DFT results

A Va_Zr (q = 0) center in Zr4IrGa (space group #97) (24-atom supercell, referenced to the pure elements) was studied in HSE06 (remark: doubtful: it includes the strain energy of another functional's geometry), where its formation energy equals 3.16 eV.

A neutral Sn interstitial in K2CdSn (space group Cmcm) (32-atom cell, from the pure elements) was studied in PBEsol, where its formation energy equals 0.92 eV.

Within PBEsol, a neutral V vacancy in HfVAl2 (space group P4/mmm) (32-atom cell, from the pure elements) is found to have a formation energy of 0.96 eV.

Within SCAN, a neutral P vacancy (site 6 of 6) in In2Ga2P3As (space group Pm) (32-atom cell, from the pure elements) (remark: doubtful: it includes the strain energy of another functional's geometry) is found to have a formation energy of 2.59 eV.

A neutral Ru vacancy (site 1 of 2) in Ru2Ni3CuAl6 (space group P4mm) (48-atom cell, from the pure elements) was studied in r2SCAN+rVV10 (remark: doubtful), where its formation energy equals 1.59 eV.

Within HSE06, a Va_Al (q = 0) center (site 2 of 5) in Ni2CuAl5 (space group #160) (32-atom supercell, referenced to the pure elements) (remark: doubtful: it includes the strain energy of another functional's geometry) is found to have a formation energy of 0.87 eV.

A neutral P vacancy in In6P2As3Sb (space group P2/m) (24-atom cell, from the pure elements) was studied in r2SCAN, where its formation energy equals -0.01 eV.

Within mBEEF, a Mo_W (q = 0) center in ordered W0.125Mo0.875 (space group #123) (32-atom supercell, W-rich conditions) (remark: doubtful: it includes the strain energy of another functional's geometry) is found to have a formation energy of 0.04 eV.

Within HSE06, a Va_Ag (q = 0) center (site 4 of 7) in AuAg12Sn3 (space group #38) (32-atom supercell, referenced to the pure elements) (remark: doubtful: it includes the strain energy of another functional's geometry) is found to have a formation energy of 0.52 eV.

Within PBEsol, a neutral W vacancy (next to 4 Ta and 4 W) in Ta2W3 (space group R-3m) (35-atom cell, Ta-rich) is found to have a formation energy of 4.17 eV.

A He_i (q = 0) center in Ta5Pd (space group #123) (24-atom supercell, referenced to the pure elements) was studied in HSE06 (remark: doubtful: it includes the strain energy of another functional's geometry), where its formation energy equals 3.26 eV.

Within HSE06, a Va_S (q = 0) center (site 2 of 3) in Mo2V2S3Te5 (space group #156) (36-atom supercell, referenced to the pure elements) (remark: doubtful: it includes the strain energy of another functional's geometry) is found to have a formation energy of 0.27 eV.

Within PET-OMat-S (machine-learned potential), an In_Al (q = 0) center in InAlAsSb (space group #156) (36-atom supercell, referenced to the pure elements) is found to have a formation energy of 0.28 eV.

A Va_Ni (q = 0) center (next to 12 Ni) in Ni7Al (space group #225) (32-atom supercell, Al-rich conditions) was studied in optPBE-vdW (remark: doubtful: it includes the strain energy of another functional's geometry), where its formation energy equals 1.31 eV.

A neutral C interstitial in Ba2Au3Si (space group Pmm2) (24-atom cell, from the pure elements) was studied in PET-OMAD-S (machine-learned potential), where its formation energy equals 0.92 eV.

Within r2SCAN, a Va_O (q = 0) center (site 5 of 5) in strontium hexaferrite (SrFe12O19) (64-atom supercell, referenced to the pure elements) is found to have a formation energy of 2.91 eV.

A Zr_Ni (q = 0) center in Zr3PtNi2Zn3 (space group #157) (27-atom supercell, referenced to the pure elements) was studied in r2SCAN+rVV10, where its formation energy equals 2.93 eV.

A Va_In (q = 0) center in Zr2TiIn (space group #123) (32-atom supercell, referenced to the pure elements) was studied in SevenNet-0 (machine-learned potential), where its formation energy equals 2.70 eV.

A Va_Ta (q = 0) center in TiTaCu2Ge4 (space group #99) (32-atom supercell, referenced to the pure elements) was studied in r2SCAN+D3(BJ)-ATM+SOC, where its formation energy equals 2.44 eV.

Within r2SCAN, a Va_Bi (q = 0) center in La4BiAs2Te (space group #10) (32-atom supercell, referenced to the pure elements) is found to have a formation energy of 3.24 eV.

A neutral Nb vacancy in Mg4NbPd5 (space group P4/mmm) (40-atom cell, from the pure elements) was studied in rMS-RPBEl (remark: doubtful: it includes the strain energy of another functional's geometry), where its formation energy equals 1.95 eV.

A Zr_i (q = 0) center in Zr3Ti4As4 (space group #71) (33-atom supercell, referenced to the pure elements) was studied in OFR2 (remark: doubtful: it includes the strain energy of another functional's geometry), where its formation energy equals 2.48 eV.

A S_i (q = 0) center in BeY3CrS7 (space group #173) (24-atom supercell, referenced to the pure elements) was studied in r2SCAN (remark: not the ground state), where its formation energy equals 1.53 eV.

Within LDA, an As_Sb (q = 0) center (site 3 of 5) in In2Al6As3Sb5 (space group #160) (48-atom supercell, referenced to the pure elements) (remark: doubtful: it includes the strain energy of another functional's geometry) is found to have a formation energy of -0.30 eV.

A Va_Hf (q = 0) center (site 3 of 3) in Hf3Ti2C2N3 (space group #44) (50-atom supercell, referenced to the pure elements) was studied in PBEsol, where its formation energy equals 4.75 eV.

A Te_Y (q = 0) center (next to 3 Ge and 3 Te) in Y8GaGe3Te4 (space group #166) (32-atom supercell, referenced to the pure elements) was studied in r2SCAN, where its formation energy equals 2.84 eV.

Within LAK, a Ge_Sn (q = 0) center (site 5 of 5) in Sn5Ge9 (space group #8) (42-atom supercell, Ge-rich conditions) (remark: doubtful: it includes the strain energy of another functional's geometry) is found to have a formation energy of -0.11 eV.

Within PBEsol, a neutral Ti-on-Al antisite in Ti3Nb2Al2C3 (space group R-3m) (40-atom cell, from the pure elements) is found to have a formation energy of 1.21 eV.

Within PBEsol, a Sr_Ga (q = 0) center in SrPt3Ga2 (space group #191) (36-atom supercell, referenced to the pure elements) is found to have a formation energy of 2.80 eV.

A neutral Cr-on-Nb antisite in CrNbCN (space group P4/mmm) (32-atom cell, from the pure elements) was studied in r2SCAN (remark: doubtful: it includes the strain energy of another functional's geometry), where its formation energy equals 1.16 eV.

Within MACE-MPA-0 (machine-learned potential), a Pd_Se (q = 0) center in padmaite (PdBiSe) (24-atom supercell, referenced to the pure elements) is found to have a formation energy of 1.18 eV.

Within r2SCAN, a Va_Pt (q = 0) center (next to 10 Pt and 2 Sb) in Pt8Sb (space group #139) (27-atom supercell, Sb-rich conditions) is found to have a formation energy of 0.00 eV.